Computed values

O₄₃Ti₁₇Y₆ [F-43m] | r2SCAN | net magnetization: 0.0 Bohr magnetons per atom
CoGa₃Mo₂ [P4₁32] | r2SCAN | shear modulus G: 105 GPa | Young's modulus E: 268 GPa
Lu₂O₈SSi [I-4m2] | r2SCAN | shear modulus G: 73 GPa | Young's modulus E: 188 GPa
N₄Re₂Zn [Pnnm] | HSE06 | calculated direct gap Eg^dir: 2.61 eV | calculated band-gap energy (incl. SOC): 1.00 eV
GaTeY [P-3m1] | r²SCAN+rVV10 | formation energy from the elements: -1.0 eV atom⁻¹
CoSiW₄ [P4/mcc] | r2SCAN | bulk modulus K: 312 GPa
GaN₂Ta [R3m] | HSE06 | calculated E_gap: 0.6 eV
FeGaO₃ [R-3] | a learned potential, on slabs that it relaxed and DFT didn't | Wulff-averaged surface energy from slabs optimized by a machine learning interatomic potential without DFT relaxation: 1.59 J m⁻² | relative area of the predominant {hkl} family on the equilibrium crystal shape (ECS), from MLIP-optimized slabs without DFT reoptimization: 27 % | Wulff shape flatness (MLIP-relaxed slabs, no DFT relaxation): 1.12 | elongation of the Wulff construction from slabs optimized with a machine learning interatomic potential but not with DFT: 1 | Wulff particle sphericity Ψ (surface slabs relaxed by a machine-learning force field, not DFT): 0.96
Heusler Ru2TaAl [Fm-3m], (110) surface, slab: large | RPBE | RPBE adsorption energy of C: 1.60 eV | RPBE adsorption energy of O: -1.04 eV | RPBE adsorption energy of C relative to that of O: 2.65 eV
Ge₄HfO₁₂Pb [C2/m] | r²SCAN+rVV10 | bulk modulus K: 223 GPa
FeNi3Ge4 [Pm], neutral Ge vacancy | r2SCAN | vacancy formation energy of the most electronegative element: 1.89 eV | net moment change per monovacancy (ΔM_vac): 1.6 μB
Fe2O3 [Imma] | r²SCAN+U | maximum local moment m_max: 3.97 μB | Js: 0.53 T | energy change from FM to the most stable non-FM ordering: -279 meV per magnetic atom [experiment: Fe2O3 (α, corundum, R-3c): ordered moment 5 μB (for Fe, approximate, neutron diffraction); Fe2O3 (γ, inverse spinel, Fd-3m): saturation magnetisation 0.519 T]
Cu₃O₄V [I-42m] | PBEsol | formation energy from the elements: -1.2 eV atom⁻¹
CdFe₁₆Ge₇O₃₂ [Cm] | r²SCAN+U | formation energy from the elements: -1.7 eV atom⁻¹
Al₂NZr₆ [Fm-3m], (311) surface plane | r2SCAN | WF: 3.6 eV
Al₃HO₅ [P-1] | r2SCAN | bulk modulus K: 195 GPa